Computed values

crystal  functional  remark  result
rhombohedral Sb(01$\bar{1}$5)/monoclinic As$_{2}$Se$_{3}$(010) interface  r²SCAN+rVV10  this method failed a lab check: work of separation  work of separation W$_{sep}$ 0.266 J/m²
fcc Au(100)/tetragonal Ca$_{4}$Sb$_{2}$O(001) interface  r²SCAN+rVV10  -  shortest nearest-neighbour distance across the interface 2.72 angstrom; interfacial dipole 2.06 eV
orthorhombic ZnGeN$_{2}$(010) on top of tetragonal Ba$_{3}$SiO$_{5}$(110)  r²SCAN+rVV10 with HSE06 band edges  -  valence band offset (ZnGeN$_{2}$ relative to Ba$_{3}$SiO$_{5}$) 1.14 eV; conduction band offset (ZnGeN$_{2}$ relative to Ba$_{3}$SiO$_{5}$) -0.539 eV
fcc Ag(110)/cubic InP(110) interface  r²SCAN+rVV10  this method failed a lab check: work of separation  work of separation W$_{sep}$ 1.35 J/m²